Calculated properties

gas-phase dissociative ionization e⁻ + GeMe2(NMe2) → GeMe2⁺ + NMe2 + 2 e⁻; r²SCAN-D4//ωB97X-D3(BJ) (remark: not checked against measurements); thermochemical threshold energy at 0 K 9.76 eV
the gas-phase ion-pair formation e⁻ + SnMeEt → SnMe⁺ + C2H5⁻ + e⁻; CCSD(T)//ωB97X-D3(BJ) (remark: not checked against measurements); thermochemical threshold energy at 0 K 9.20 eV
ion-pair process e⁻ + Co(CO)(NO)(N<sub>2</sub>) → [Co(CO)(NO)]⁻ + [N<sub>2</sub>]⁺ + e⁻ (gas phase); ωB97M-V//ωB97X-D3(BJ) (remark: not checked against measurements; spin-contaminated); thermochemical threshold energy at 0 K 14.95 eV
gas-phase dissociative ionization e⁻ + Mn(MeCp) → Mn⁺ + MeCp + 2 e⁻; PBE0-D3(BJ)//ωB97X-D3(BJ) (remark: not checked against measurements); thermochemical threshold energy at 0 K 9.60 eV
gas-phase dissociative ionization e⁻ + Mg(NH2)(NEt2) → Mg(NH2)⁺ + NEt2 + 2 e⁻; r²SCAN-D4//ωB97X-D3(BJ) (remark: not checked against measurements); thermochemical threshold energy at 0 K 9.95 eV
ion-pair process e⁻ + GaH<sub>3</sub>(C<sub>2</sub>H<sub>4</sub>) → [GaH<sub>3</sub>]⁻ + [C<sub>2</sub>H<sub>4</sub>]⁺ + e⁻ (gas phase); B2GP-PLYP-D3(BJ)//ωB97X-D3(BJ) (remark: not checked against measurements); thermochemical threshold energy at 0 K 10.41 eV
appearance of O⁺ from gaseous IrOCl2 under electron impact (co-products: IrCl2 + 2 e⁻); B2GP-PLYP-D3(BJ)//ωB97X-D3(BJ) (remark: not checked against measurements); thermochemical threshold energy at 0 K 18.23 eV
gas-phase dissociative electron attachment e⁻ + SiF3(NEtMe) → SiF2(NEtMe)⁻ + F; B2GP-PLYP-D3(BJ)//ωB97X-D3(BJ) (remark: not checked against measurements); thermochemical threshold energy at 0 K 5.25 eV
gas-phase ion-pair formation e⁻ + Ge(CH2tBu)Cl3 → GeCl3⁻ + CH2tBu⁺ (rearranged) + e⁻; ωB97M-V//ωB97X-D3(BJ) (remark: not checked against measurements); thermochemical threshold energy at 0 K 5.78 eV
H-loss channel forming LaCl<sub>2</sub>⁻ in DEA to gaseous LaHCl<sub>2</sub>; B2GP-PLYP-D3(BJ)//ωB97X-D3(BJ) (remark: not checked against measurements); thermochemical threshold energy at 0 K 1.46 eV
the gas-phase ion-pair formation e⁻ + MoF4(NH2) → MoF4⁻ + NH2⁺ + e⁻; B2GP-PLYP-D3(BJ)//ωB97X-D3(BJ) (remark: not checked against measurements); thermochemical threshold energy at 0 K 11.74 eV
formation of the NiI⁺/NH<sub>2</sub>⁻ ion pair in electron collisions with free NiI(NH<sub>2</sub>) molecules; r²SCAN-D4//ωB97X-D3(BJ) (remark: not checked against measurements; a ground state's spin is unsure); thermochemical threshold energy at 0 K 10.80 eV
Cl-loss channel forming AlOCl⁻ in DEA to gaseous AlOCl<sub>2</sub>; B2GP-PLYP-D3(BJ)//ωB97X-D3(BJ) (remark: not checked against measurements); thermochemical threshold energy at 0 K 1.48 eV
dissociative electron attachment to gas-phase Sb(CF<sub>3</sub>)Cl<sub>2</sub> forming CF<sub>3</sub>⁻ and SbCl<sub>2</sub>; ωB97M-V//ωB97X-D3(BJ) (remark: not checked against measurements); thermochemical threshold energy at 0 K 0.47 eV
gas-phase dissociative electron attachment e⁻ + GaH(OiPr) → GaH⁻ + OiPr; ωB97M-V//ωB97X-D3(BJ) (remark: not checked against measurements); thermochemical threshold energy at 0 K 2.24 eV
H-loss channel forming SiF<sub>2</sub>Br⁻ in DEA to gaseous SiHF<sub>2</sub>Br; B2GP-PLYP-D3(BJ)//ωB97X-D3(BJ) (remark: not checked against measurements); thermochemical threshold energy at 0 K 1.29 eV
gas-phase dissociative ionization e⁻ + Cu(OH)(dmap) → Cu(OH) + dmap⁺ (rearranged) + 2 e⁻, dmap: 1-dimethylamino-2-propoxo; PBE0-D3(BJ)//ωB97X-D3(BJ) (remark: not checked against measurements); thermochemical threshold energy at 0 K 8.20 eV
gas-phase dissociative ionization e⁻ + TiCl3(OPh) → TiCl2(OPh)⁺ + Cl + 2 e⁻; PBE0-D3(BJ)//ωB97X-D3(BJ) (remark: not checked against measurements; a ground state's spin is unsure); thermochemical threshold energy at 0 K 11.94 eV
gas-phase dissociative ionization e⁻ + ZnMe2 → ZnMe + CH3⁺ + 2 e⁻; r²SCAN-D4//ωB97X-D3(BJ) (remark: not checked against measurements); thermochemical threshold energy at 0 K 13.09 eV
the gas-phase dissociative electron attachment e⁻ + RuClBr3 → RuBr3 + Cl⁻; CCSD(T)//ωB97X-D3(BJ) (remark: not checked against measurements; some of this molecule's thresholds have a large triples correction); thermochemical threshold energy at 0 K -1.02 eV
the gas-phase dissociative ionization e⁻ + IrS2 → IrS + S⁺ + 2 e⁻; r²SCAN-D4//ωB97X-D3(BJ) (remark: not checked against measurements); thermochemical threshold energy at 0 K 14.80 eV
dissociative electron capture by gaseous OsOF to give OsO + F⁻; r²SCAN-D4//ωB97X-D3(BJ) (remark: not checked against measurements; a ground state's spin is unsure; lacks the spin-orbit correction); thermochemical threshold energy at 0 K 2.12 eV
gas-phase dissociative ionization e⁻ + Hf(MeCp)(NMe2) → Hf(NMe2) + MeCp⁺ + 2 e⁻; B2GP-PLYP-D3(BJ)//ωB97X-D3(BJ) (remark: not checked against measurements; a ground state's spin is unsure); thermochemical threshold energy at 0 K 12.09 eV
dissociative electron capture by gaseous WH<sub>2</sub>Cl<sub>3</sub> to give WH<sub>2</sub>Cl<sub>2</sub> + Cl⁻; r²SCAN-D4//ωB97X-D3(BJ) (remark: not checked against measurements; a structure keeps a stray imaginary mode); thermochemical threshold energy at 0 K 0.12 eV
gas-phase dissociative electron attachment e⁻ + Re(O)Me → ReMe⁻ + O; B2GP-PLYP-D3(BJ)//ωB97X-D3(BJ) (remark: not checked against measurements; includes a large, rough spin-orbit shift); thermochemical threshold energy at 0 K 6.20 eV
ion-pair production in the gas phase (e + SiHClBr<sub>2</sub> → SiHClBr⁺ + Br⁻ + e); PBE0-D3(BJ)//ωB97X-D3(BJ) (remark: not checked against measurements); thermochemical threshold energy at 0 K 8.39 eV
gas-phase dissociative ionization e⁻ + MoO2(OiPr) → MoO2⁺ + OiPr + 2 e⁻; ωB97M-V//ωB97X-D3(BJ) (remark: not checked against measurements); thermochemical threshold energy at 0 K 13.14 eV
process MgBr(g) + e⁻ → Mg⁺(g) + Br(g) + 2e⁻; ωB97M-V//ωB97X-D3(BJ) (remark: not checked against measurements); thermochemical threshold energy at 0 K 10.09 eV
gas-phase dissociative ionization e⁻ + AsCl2(NHMe) → AsCl2⁺ + NHMe + 2 e⁻; PBE0-D3(BJ)//ωB97X-D3(BJ) (remark: not checked against measurements); thermochemical threshold energy at 0 K 11.35 eV
Br-loss channel forming SiClI⁻ in DEA to gaseous SiClBrI; r²SCAN-D4//ωB97X-D3(BJ) (remark: not checked against measurements); thermochemical threshold energy at 0 K 0.87 eV
the gas-phase dissociative electron attachment e⁻ + TaF3(OH) → TaF2(OH) + F⁻; CCSD(T)//ωB97X-D3(BJ) (remark: not checked against measurements); thermochemical threshold energy at 0 K 2.30 eV
ZrCl(NH<sub>2</sub>)<sub>2</sub>⁻ + NH<sub>2</sub> channel of dissociative attachment to ZrCl(NH<sub>2</sub>)<sub>3</sub> in the gas phase; r²SCAN-D4//ωB97X-D3(BJ) (remark: not checked against measurements); thermochemical threshold energy at 0 K 3.76 eV